| Crystal | Space group | Case | Theory | Remark | Result | observed |
|---|---|---|---|---|---|---|
| TiCo2PtAl2 | Amm2 | on the lattice of TiCo2NiAl2 | DFT-r2SCAN | - | magnetic moment per atom 0.3 μB per atom | - |
| Zr2CoNiSi2 | R-3m | - | DFT-r2SCAN | - | formation energy per atom -0.3 eV atom⁻¹ | - |
| C14H12N2S4 | P-1 | at 2 GPa | rev-vdW-DF2 | - | theoretical minimum direct energy gap 0.724 eV | - |
| Au2Ag3 | P2/m, #10 | - | SCAN | doubtful: it includes the strain energy of another functional's geometry | formation energy per atom -0.1 eV atom⁻¹ | - |
| LiO2 | Fm-3m, #225 | - | v2-sregTM | - | theoretical band gap 0.0 eV | - |
| Mg2SnTe4 | I-42m, #121 | - | GW (G₀W₀@PBE) | - | theoretical minimum direct energy gap 2.288 eV | - |
| C8H4N2S2 | P21/c, #14 | at a pressure of 2 GPa | r²SCAN+D3(BJ) | - | distance from hydrogen to the furthest atom in its first coordination sphere 1.081 Å; ΔV/V -9.865 % | - |
| AgAlSe2O8 | C2/m, #12 | - | DFT-HSE06 | - | electron band mass 0.46 mₑ | - |
| orthorhombic Bi2Se3 | Pnma, #62 | uniaxial strain ∥ [010]: -0.75% | DFT-PBEsol | doubtful | hole conductivity effective mass (directional harmonic mean) 0.299 mₑ | unstrained Bi2Se3 (R-3m): hole mass = 0.12 m_e |
| In3AsS3 | Cm, #8 | (010) biaxial strain, ε = -0.75% | DFT-r2SCAN | - | volume 28 Å3/atom | - |
| Sn3S | Pmm2 | +3% biaxial strain in the (001) plane | DFT-r2SCAN | - | total energy per atom referenced to zero strain 15.93 meV per atom; direction-averaged in-plane stress σip (positive for tension) 2.935 GPa | - |
| Fe6Sc2N | P4/mmm, #123 | - | PET-OMat-S (machine-learned potential) | - | B0 125 GPa | - |
| Na3Ba3P2Bi | P-62m, #189 | at a pressure of 3 GPa | PET-OMat-S (machine-learned potential) | - | volume 29 Å3/atom | - |
| ordered Hf0.25Zr0.5Ti0.25O2 | C222, #21 | (010) biaxial strain, ε = -3% | DSH | - | theoretical band gap 6.3 eV | - |
| Pt6In8Si | R-3, #148 | - | DFT-PBEsol | - | volume 19 Å3/atom | - |
| Zr2NbB4 | Immm, #71 | - | DFT (LDA) | - | formation energy per atom -0.8 eV atom⁻¹ | - |
| K2TiWN4 | I-4 | - | WC | - | formation energy per atom -1.1 eV atom⁻¹ | - |
| InPd4BiSb2 | P1, #1 | - | DFT-r2SCAN | - | volume 21 Å3/atom | - |
| Ag2O | R-3m, #166 | - | SCAN | doubtful: it includes the strain energy of another functional's geometry | formation energy per atom 0.0 eV atom⁻¹ | Ag2O (Pn-3m): formation enthalpy = -30.6 kJ/mol, or -0.106 eV/atom (298 K) |
| Zr2GaB | R-3m, #166 | (11-20) biaxial strain, ε = -0.5% | DFT-PBEsol | - | density of states N(E) averaged over approximately EF ± 0.2 eV 0.454 states/eV per atom; average band velocity magnitude at EF 4.686 10⁵ m/s; total energy per atom referenced to zero strain 0.624 meV per atom; direction-averaged in-plane stress σip (positive for tension) -1.119 GPa | - |
| CoAg2CuIn2 | P3m1 | - | DFT-r2SCAN | - | volume 17 Å3/atom | - |
| MnAu14Sn | P4/mmm, #123 | - | r²SCAN+rVV10 | - | magnetic moment per atom 0.3 μB per atom | - |
| PdCu2Si | Amm2, #38 | - | DFT-PBEsol | doubtful | average band velocity magnitude at EF 6.606 10⁵ m/s | - |
| ordered TiNi2Al0.5Ga0.5 | P4/mmm, #123 | - | PET-OMat-S (machine-learned potential) | - | formation energy per atom -0.4 eV atom⁻¹ | - |
| MgMnSi | P4/nmm, #129 | ε = +2.4% along [001], all other strain components zero | rVV10 | - | total energy per atom referenced to zero strain 4.348 meV per atom; longitudinal stress in uniaxial tension (+) or compression (−) 3.611 GPa | - |
| ordered Ba0.5Sr0.25Ca0.25S | P2/m, #10 | - | DFT-PBEsol | doubtful | electron band mass 0.42 mₑ | - |
| Y2Pt6Al | C2/m, #12 | - | DFT-HSE06 | - | density of states N(E) averaged over approximately EF ± 0.2 eV 0.326 states/eV per atom | - |
| ordered Ba2.5Sr0.5LaIn4 | I4/mmm, #139 | - | HSE12 | - | density of states N(E) averaged over approximately EF ± 0.4 eV 0.485 states/eV per atom | - |
| BiScCl6 | R-3, #148 | - | WC | - | theoretical minimum direct energy gap 3.054 eV | - |
| Ba2OsN2 | I4/mmm | - | DFT (LDA) | doubtful: it includes the strain energy of another functional's geometry | formation energy per atom -0.6 eV atom⁻¹ | - |
| In5Ga2AsSb6 | R3m, #160 | - | DFT-r2SCAN | - | lattice constant a 4.509 Å; cell length c 77.39 Å; mass per unit volume 5.554 g/cm3; mean nearest-neighbor separation 2.720 Å | - |
| HfVS3Te | P3m1, #156 | - | DFT-HSE06 | doubtful: it includes the strain energy of another functional's geometry | formation energy per atom -1.3 eV atom⁻¹ | - |